Simulation summary

a-InGaZnO4, Zn atom (bonded to 6 O; 3.89 Å from the defect) at interstitial H (charge -1; as H on metal; nearest metals In at 1.8 Å, In at 2.0 Å, Ga at 2.7 Å, Zn at 2.7 Å and Zn at 3.0 Å); HSE06 on r2SCAN geometries (remark: such values missed their lab check; a learned potential made the glass; usually not the lowest form at this charge; includes a lasting rearrangement of the glass; the sign means little, as η is near 1); ⁶⁷Zn quadrupolar coupling constant C_Q: -17.1 MHz